ZrBi2Sb in Cmc21 by DFT (r2SCAN) → formation energy from the elements -0.28 eV atom⁻¹
UIrAl in P-62m, no. 189 by DFT (PBEsol) → formation energy from the elements -0.55 eV atom⁻¹
InAlSe3 in Cmc21, no. 36 by DFT (LDA) (remark: doubtful: it includes the strain energy of another functional's geometry) → formation energy from the elements -0.65 eV atom⁻¹
Ti3Ag2 in I4/mmm, no. 139 by hybrid DFT (HSE06) → formation energy from the elements 0.05 eV atom⁻¹